* CH2OH on the DMBD-covered Ru(0001) surface (1.3 DMBD nm⁻²), 1.59 nm² cell, dmbd: 2,3-dimethylbutadiene: optB88-vdW//rev-vdW-DF2 (remark: the same calculation in rev-vdW-DF2 missed its lab check on clean surfaces; the clean surface's cell may differ in width) change in adsorption energy from the clean surface (positive if weaker) 0.05 eV
* atomic Al on Al-precovered Mo(110) (14.3 Al/nm²), periodic surface cell of 1.75 square nanometres: r2SCAN+rVV10//rev-vdW-DF2 (remark: the same calculation in rev-vdW-DF2 missed its lab check on clean surfaces; the clean surface's cell may differ in width) change in adsorption energy from the clean surface (positive if weaker) 0.40 eV